DFT results

PBE+D3 run on orthorhombic LiSi2N3 (Cmc2_1) (remark: doubtful: it includes the strain energy of another functional's geometry) finished: ΔE_f = -1.16 eV atom⁻¹
PBEsol run on monoclinic CoCu4 (C2/m), (100) facet, 3.7 Å film finished: average DOS within approximately ±0.2 eV of the Fermi level = 0.861 states/eV per atom, spin polarization around the Fermi energy = -62.19 %, highest spin magnetic moment among all atomic sites = 1.773 μB